a-InGaZnO<sub>4</sub> (cooling rate 270 K/ps), In atom (bonded to 6 O; 3.76 Å from the defect) (the higher in coupling of 2 such) at an O vacancy holding one H (charge +1; as H on metal; the missing O was bonded to 1 In and 3 Zn; nearest metals Zn at 1.9 Å, Zn at 2.3 Å, In at 2.6 Å, Zn at 2.9 Å and Ga at 3.2 Å) / LAK on r2SCAN geometries (remark: such values missed their lab check, which had only other elements; a learned potential made the glass; includes a lasting rearrangement of the glass) / QCC C_Q for In-115 -97 MHz